r2SCAN, with a whole hole predicts that Ag2Cd2GaAlTe3Se3 (P1) (element: Al, hole: whole) has a first inflection of the Al K edge with a whole hole of 1562.5 eV, a first peak of the Al K edge with a whole hole of 1563.1 eV, a cross-section at the first peak of the Al K edge with a whole hole of 0.410 Mb and a tallest peak of the Al K edge with a whole hole of 1563.1 eV.